Compound & Symmetry & Case & Functional & Remark & Result \\
\hline
magnesium scandium sulfide (MgSc$_3$S) & Pm-3m & - & optB88-vdW & - & density of states within about 0.4 eV of the Fermi level 0.944 states/eV per atom \\
zirconium niobium carbide (ZrNb$_3$C$_3$) & R3m & Ti substitutional on Zr (TiZr), 1/4 substitution & hybrid DFT (HSE06) & - & substitution energy -0.2 eV \\
Pd6NiAl2 & Fmmm & - & DFT (r2SCAN) & - & formation energy -0.6 eV/atom \\
Cd3Hg2Se5 & Cm & Mg substituting for Cd (site 2 of 2), 1 in 9 & SCAN+rVV10 & doubtful: it includes the strain energy of another functional's geometry & substitution energy -1.5 eV \\
La2PtCuGe4 & Amm2 & (010) surface, 10.9 Å film & r2SCAN+SOC & - & density of states within about 0.2 eV of the Fermi level 0.422 states/eV per atom \\
HfPtGa intermetallic & P-62c & - & r2SCAN+SOC & - & density of states within about 0.4 eV of the Fermi level 0.283 states/eV per atom \\
SnZrGe2O7 & C2 & - & r2SCAN+D3(BJ) & - & calculated widest gap near the Fermi level 3.324 eV; calculated gap between filled and empty levels 3.324 eV \\
NiPt intermetallic & I4$_1$/amd & (001) surface plane, t$_{film}$ = 5.7 Å & DFT (r2SCAN) & doubtful & surface energy 2.2 J/m2 \\
barium calcium germanide (BaCa$_3$Ge$_2$) & Pmc2$_1$ & - & DFT (r2SCAN) & - & electron effective mass 0.24 m_e \\
B1 ScSe & - & Lu substitutional on Sc (LuSc), 1/16 substitution & r2SCAN+SOC & doubtful: it includes the strain energy of another functional's geometry & substitution energy 0.1 eV \\
silver tantalum niobium sulfide (Ag$_6$TaNbS$_8$) & P-4m2 & neutral vacant Ag site (VAg) (site 2 of 3), periodic cell with 32 atoms & DFT (r2SCAN) & - & mean outward shift of the defect site's first shell of neighbours -0.090 Å; largest shift of a host atom 0.090 Å \\
L21 TaCo$_2$Al & - & As substitutional on Al (AsAl), 1/8 substitution & optB88-vdW & - & density of states within about 0.4 eV of the Fermi level 0.645 states/eV per atom; spin polarisation near the Fermi level -27.72 %; net spin moment of the cell 16.17 μB; largest spin moment on one atom 0.987 μB \\